When wurtzite MgO(11-20) surface in P63mc, hexagonal (film 5.0 angstroms in thickness) is calculated with DFT (PBEsol), the surface energy σ is 1.5 J/m². In experiments on MgO (Fm-3m), the surface energy is 1.2 J/m² (298 K).
We ran MACE-MPA-0 (machine-learned potential) on CoNi2Si6(100) surface in I4/mmm, tetragonal (film 7.6 angstroms in thickness) and found that its surface energy σ is 1.3 J/m².
We ran r2SCAN+D3(BJ) on In3P2Sb(100) surface in I-4m2, tetragonal (film 6.6 angstroms in thickness) (remark: doubtful: it includes the strain energy of another functional's geometry) and found that its surface energy σ is 0.7 J/m².
We ran PET-OMAD-S (machine-learned potential) on Heusler LiPd2Ge(110) surface in Fm-3m, cubic (film 8.5 angstroms in thickness) and found that its surface energy σ is 0.9 J/m².
We ran PET-OMAD-S (machine-learned potential) on the (0001) surface of C40 TaSi2 in P6222 (6.6 Å film) and found that its surface energy σ is 2.3 J/m².
We ran MACE-MPA-0 (machine-learned potential) on LaCuOSe(100) surface in P4/nmm, tetragonal (film 6.0 angstroms in thickness) and found that its surface energy σ is 0.8 J/m².
When orthorhombic NiGe(010) surface in Pnma, orthorhombic (film 3.5 angstroms in thickness) is calculated with DFT-LDA, the surface energy σ is 1.6 J/m².
When SnO2(0001) surface in P3121, trigonal (film 6.3 angstroms in thickness) is calculated with DFT (PBEsol), the surface energy σ is 0.9 J/m².
We ran DFT (PBE) on the (010) surface of ZrTiO4 in P21212 (7.7 Å film) and found that its surface energy σ is 1.1 J/m².
When ordered PtGe0.5Si0.5(100) surface in Pmn21, orthorhombic (film 7.3 angstroms in thickness) is calculated with r2SCAN meta-GGA, the surface energy σ is 1.4 J/m².
When 4H-Cu(0001) surface in P63/mmc, hexagonal (film 4.2 angstroms in thickness) is calculated with PBE+D3 (remark: doubtful: it includes the strain energy of another functional's geometry), the surface energy σ is 2.1 J/m². As measured, Cu (Fm-3m) has a mean surface energy of 1.7 J/m² (approximate, solid-vapour).
We ran EAM (force field) on FeCoNi(010) surface in Imm2, orthorhombic (film 5.2 angstroms in thickness) and found that its surface energy σ is 1.8 J/m².